a shorted capacitor of tetragonal (P4mm) BaTiO3 (001) between Pt(001) electrodes, 17 cation planes thick, ending in TiO2, fcc Pt strained to fit the film, abrupt single-domain model, with Sn in place of all the outermost cations at its top interface, polarized toward the top interface | r²SCAN+rVV10 (remark: not checked against measurements) | out-of-plane polarisation at the film centre normalised to the bulk value: 124 %
tetragonal (P4mm) PbZr0.5Ti0.5O3(001) sandwiched between short-circuited Al(001) electrodes, 16 cation planes thick, ending in (Zr,Ti)O2 below and PbO above, ordered alloy, fcc Al strained to fit the film, abrupt single-domain model, polarized away from the top interface | r²SCAN+rVV10 (remark: not checked against measurements) | out-of-plane polarisation at the film centre normalised to the bulk value: 96 %
Pt(111)/wz-Al0.67Sc0.33N(0001)/Pt(111) heterostructure under short-circuit conditions, 8 cation monolayers, zigzag cation ordering, fcc Pt electrodes strained to the film's in-plane lattice, abrupt single-domain, electrode metal of the first plane at the top interface swapped for Ta, P pointing from the top interface toward the bottom one | r²SCAN+rVV10 (remark: not checked against measurements; an electrode reconstructed) | out-of-plane polarisation at the film centre normalised to the bulk value: 107 %
tetragonal (P4mm) PbZr0.5Ti0.5O3(001) sandwiched between short-circuited Pd(001) electrodes, 16 cation planes thick, ending in (Zr,Ti)O2 below and PbO above, ordered alloy, fcc Pd strained to fit the film, single domain, polarized toward the top interface | r²SCAN+rVV10 (remark: not checked against measurements) | out-of-plane polarisation at the film centre normalised to the bulk value: 102 %
short-circuited TiN(111)/Al0.67Sc0.33N(0001)/TiN(111) capacitor with a wurtzite film and Ti-terminated electrodes, 8 cation planes thick, ordered alloy with zigzag chains of the minority cation, rock-salt TiN strained to the film, abrupt single-domain model, Ta replacing the metal in the electrode's first plane at the top interface, P pointing toward the top interface | r²SCAN+rVV10 (remark: not checked against measurements; the electrode is strained by up to 5.6%) | out-of-plane polarisation at the film centre normalised to the bulk value: 105 %
a shorted capacitor of wurtzite Ga0.67Sc0.33N (0001) between Rh-ended RhAl(001) electrodes, 8 cation planes thick, ordered alloy with zigzag chains of the rarer cation, CsCl-type RhAl strained to fit the film, abrupt single-domain model | r²SCAN+rVV10 (remark: not checked against measurements) | out-of-plane polarisation at the film centre normalised to the bulk value: 98 %
short-circuited Ru(0001)/wurtzite Al0.67Sc0.33N(0001)/Ru(0001) capacitor, hcp ruthenium contacts strained to fit a film 10 cation layers thick, ordered alloy with the less common cation in zigzag chains, sharp interfaces, single polarization domain | r²SCAN+rVV10 (remark: not checked against measurements) | out-of-plane polarisation at the film centre normalised to the bulk value: 102 %
Pt(111)/wz-AlN(0001)/Pt(111) heterostructure under short-circuit conditions, 8 cation planes thick, fcc Pt strained to fit the film, abrupt single-domain model, with 1/3 N removed for each outermost cation at its top interface, polarized away from the top interface | r²SCAN+rVV10 (remark: not checked against measurements; an electrode reconstructed) | out-of-plane polarisation at the film centre normalised to the bulk value: 101 %
a shorted capacitor of polar (Pca21) Hf0.5Zr0.5O2 (001) between Si-ended CoSi2(001) electrodes, 8 cation planes thick, ordered alloy, fluorite-type CoSi2 strained to fit the film, abrupt single-domain model, polarization counted from cubic fluorite, with 1/2 O removed and 1/2 F added for each outermost cation at its top interface, polarized away from the top interface | r²SCAN+rVV10 (remark: not checked against measurements; the electrode is strained by up to 5.1%) | out-of-plane polarisation at the film centre normalised to the bulk value: 105 %
orthorhombic (Pca2_1) ZrO2(001) ferroelectric capacitor with Mo(110) electrodes at zero bias, 8 cation planes thick, bcc Mo strained to fit the film, abrupt single-domain model, polarization counted from cubic fluorite, with 1/2 H added for each outermost cation at its top interface, polarized toward the top interface | r²SCAN+rVV10 (remark: not checked against measurements) | out-of-plane polarisation at the film centre normalised to the bulk value: 97 %
tetragonal (P4mm) PbTiO3(001) sandwiched between short-circuited Au(001) electrodes, 17-cation-plane film with PbO termination, fcc Au electrodes coherently strained to the film, sharp interfaces, single domain | r²SCAN+rVV10 (remark: not checked against measurements; the electrode is strained by up to 5.7%) | out-of-plane polarisation at the film centre normalised to the bulk value: 74 %
orthorhombic (Pca2_1) Hf0.5Zr0.5O2(001) ferroelectric capacitor with W(110) electrodes at zero bias, 8 cation planes, ordered alloy film, bcc W strained in-plane to the film, monodomain with abrupt interfaces, P from cubic fluorite, top electrode's first atomic layer swapped entirely for Nb, up-polarized (toward the top interface) | r²SCAN+rVV10 (remark: not checked against measurements) | out-of-plane polarisation at the film centre normalised to the bulk value: 94 %
shorted capacitor of wurtzite Al0.67Sc0.33N (0001) on Mo(110) and under W(110), 8 cation planes thick, ordered alloy with zigzag chains of the rarer cation, bcc Mo and bcc W strained to fit the film, abrupt single-domain model, polarized toward the top interface | r²SCAN+rVV10 (remark: not checked against measurements) | out-of-plane polarisation at the film centre normalised to the bulk value: 103 %
tetragonal (P4mm) PbTiO3(001) sandwiched between short-circuited Rh(001) electrodes, 16 cation planes, TiO2/PbO terminated (bottom/top), fcc Rh electrodes strained to the film, abrupt monodomain model, P pointing toward the top interface | r²SCAN+rVV10 (remark: not checked against measurements) | out-of-plane polarisation at the film centre normalised to the bulk value: 100 %
Au(111)/wz-Ga0.67Sc0.33N(0001)/Au(111) heterostructure under short-circuit conditions, 8 cation layers thick, ordered alloy with minority cations in zigzag chains, fcc Au strained to match the film, abrupt interfaces, single domain | r²SCAN+rVV10 (remark: not checked against measurements) | out-of-plane polarisation at the film centre normalised to the bulk value: 97 %
short-circuited Pt(111)/Hf0.5Zr0.5O2(111)/Pt(111) capacitor with the film in the ferroelectric Pca2_1 phase, 6 cation planes thick, ordered alloy, fcc Pt strained to fit the film, abrupt single-domain model, polarization counted from cubic fluorite, with Y in place of all the outermost cations and 1/2 O removed for each outermost cation at its top interface, polarized toward the top interface | r²SCAN+rVV10 (remark: not checked against measurements; an electrode reconstructed) | out-of-plane polarisation at the film centre normalised to the bulk value: 112 %